With DFT-r2SCAN, we obtain for Rh2CoBi (I4/mmm) (spins parallel) a density of electronic states g(E) within roughly 0.4 eV on either side of the Fermi level of 0.391 states/eV per atom, a degree of spin polarisation around EF of -0.35 % and a maximum local spin moment of 2.033 μB.
With DFT-r2SCAN, we obtain for Bi2O5 (C2/c, monoclinic) a density of electronic states g(E) within roughly 0.4 eV on either side of the Fermi level of 0.524 states/eV per atom.